Calculated properties

monoclinic potassium rubidium copper bromide (KRb₅Cu₂Br₄) in C2/m, no. 12 (at the lattice parameters of KRb₅Au₂Br₄) was studied in LDA, where its CBM effective mass equals 0.64 mₑ. triclinic nickel tantalum chloride (NiTa₂Cl₁₂) in P1̄, no. 2 was studied in HSE06 (remark: doubtful), where its CBM effective mass equals 2.43 mₑ.